compound & system & functional & remark & total electron-impact ionization cross section at 100 eV [Å²] & total electron-impact ionization cross section at 200 eV [Å²] & total electron-impact ionization cross section at 500 eV [Å²] & total electron-impact ionization cross section at 1000 eV [Å²] \\
\hline
gaseous SiH3(hfac) & name: (hexafluoroacetylacetonato)silane & binary-encounter-Bethe (BEB) theory on Hartree-Fock orbitals with an ωB97M-V threshold & not checked against measurements & 18.2 & 16.3 & 10.5 & 6.64 \\
gaseous Si(OMe)3(OtBu) & name: (tert-butoxy)trimethoxysilane & binary-encounter-Bethe (BEB) theory on Hartree-Fock orbitals with an ωB97M-V threshold & not checked against measurements & 26.0 & 21.5 & 12.9 & 7.92 \\
gaseous VO(OMe)3 & name: trimethoxooxovanadium & binary-encounter-Bethe (BEB) theory on Hartree-Fock orbitals with an ωB97M-V threshold & not checked against measurements; Hartree-Fock's electronic state may differ from DFT's & 16.4 & 14.0 & 8.68 & 5.38 \\
gaseous CrCl4 & name: chromium tetrachloride & binary-encounter-Bethe (BEB) theory on Hartree-Fock orbitals with an ωB97M-V threshold & not checked against measurements; its ionization threshold is unsure; Hartree-Fock's electronic state may differ from DFT's & 14.7 & 11.6 & 6.81 & 4.13 \\
gaseous HfCl4 & name: hafnium tetrachloride & binary-encounter-Bethe (BEB) theory on Hartree-Fock orbitals with an ωB97M-V threshold & not checked against measurements; Hartree-Fock's electronic state may differ from DFT's & 14.8 & 11.6 & 6.70 & 4.04 \\
gaseous CF3OCF=CF2 & name: perfluoro(methyl vinyl ether) & binary-encounter-Bethe (BEB) theory on Hartree-Fock orbitals with an ωB97M-V threshold & not checked against measurements & 10.5 & 9.97 & 6.74 & 4.33 \\
gaseous ZrF(OH)3 & name: fluorotrihydroxozirconium & binary-encounter-Bethe (BEB) theory on Hartree-Fock orbitals with an ωB97M-V threshold & not checked against measurements; Hartree-Fock's electronic state may differ from DFT's & 9.79 & 8.62 & 5.50 & 3.45 \\
gaseous GeCl3(OEt) & name: trichloro(ethoxy)germane & binary-encounter-Bethe (BEB) theory on Hartree-Fock orbitals with an ωB97M-V threshold & not checked against measurements & 17.3 & 13.8 & 8.06 & 4.88 \\
gaseous WH2F4 & name: tetrafluorodihydridotungsten & binary-encounter-Bethe (BEB) theory on Hartree-Fock orbitals with an ωB97M-V threshold & not checked against measurements; Hartree-Fock's electronic state may differ from DFT's & 7.96 & 7.35 & 4.88 & 3.12 \\
gaseous Si(OMe)3(OCH2CF3) & name: trimethoxy(2,2,2-trifluoroethoxy)silane & binary-encounter-Bethe (BEB) theory on Hartree-Fock orbitals with an ωB97M-V threshold & not checked against measurements & 22.0 & 19.0 & 11.9 & 7.43 \\
gaseous VO2Br & name: bromodioxovanadium & binary-encounter-Bethe (BEB) theory on Hartree-Fock orbitals with an ωB97M-V threshold & not checked against measurements; Hartree-Fock's electronic state may differ from DFT's & 8.91 & 7.40 & 4.54 & 2.81 \\
gaseous Si(iBu)F3 & name: trifluoro(isobutyl)silane & binary-encounter-Bethe (BEB) theory on Hartree-Fock orbitals with an ωB97M-V threshold & not checked against measurements & 14.6 & 12.3 & 7.60 & 4.71 \\
gaseous CrO2Br & name: bromodioxochromium & binary-encounter-Bethe (BEB) theory on Hartree-Fock orbitals with an ωB97M-V threshold & not checked against measurements; its ionization threshold is unsure; Hartree-Fock's electronic state may differ from DFT's & 8.61 & 7.21 & 4.48 & 2.79 \\
gaseous NH2Cl & name: chloroamine & binary-encounter-Bethe (BEB) theory on Hartree-Fock orbitals with an ωB97M-V threshold & not checked against measurements & 5.65 & 4.49 & 2.63 & 1.59 \\
gaseous c-C6H12 & name: cyclohexane & binary-encounter-Bethe (BEB) theory on Hartree-Fock orbitals with an ωB97M-V threshold & not checked against measurements & 15.2 & 12.0 & 7.01 & 4.24 \\
gaseous GeHMe3 & name: trimethylgermane & binary-encounter-Bethe (BEB) theory on Hartree-Fock orbitals with an ωB97M-V threshold & not checked against measurements & 12.3 & 9.50 & 5.43 & 3.26 \\